Calculated properties

Calculations on CaAuF$_{4}$ (I4/mcm) with r2SCAN+D3(BJ)-ATM+SOC (remark: doubtful: the average over energy may be far from the value at the Fermi level itself, and can even change the other way) yield a density of states within about 0.4 eV of the Fermi energy of 0.435 states/eV per atom.